Calculated properties

According to r2SCAN+rVV10, a (102)-oriented chalcopyrite BeGeAs2 surface has a specific surface energy of 1.12 J/m2.
At the HSE06 level, TiW2O8 in C2/c shows a min[E_CB2(k) − E_CB1(k)] for k near the CBM (HSE06, up to 5 eV) of 0.09 eV.
At the r2SCAN+rVV10 level, the (31-1) surface of Pb2CdTeO6 in C2/c shows a specific surface energy of 0.95 J/m2.
According to the study of adsorption in HSE06 (starting from r2SCAN's structures), the (0001) surface of Hf3ZnC2 in P63/mmc has a hydrogen adsorption energy calculated with the HSE06 hybrid functional of -1.54 eV, a nitrogen adsorption energy calculated with the HSE06 hybrid functional of -2.97 eV and a ΔΔE_ads(H − N) from HSE06 hybrid DFT of 1.43 eV.
At the r²SCAN level, hexagonal niobium sulfide (Nb3S4) in P63/m, no. 176 shows a ρ of 4.95 g/cm^3, an energy above the lowest-energy combination of other phases of -21 meV per atom, a cohesion energy of 5.75 eV per atom and a total density of states (TDOS) at E_F of 0.48 per eV per atom.
According to r²SCAN, orthorhombic CaPdIn intermetallic in Pnma, no. 62 has a calculated band gap E_g of 0.00 eV.
According to r²SCAN, the (11-1) surface of Fe2CoAl8 in C2/m has a specific surface energy of 1.57 J/m2.
At the HSEsol level, monoclinic InSc3Cs4P8S28 in C2, no. 5 shows a ΔE_f of -0.90 eV per atom.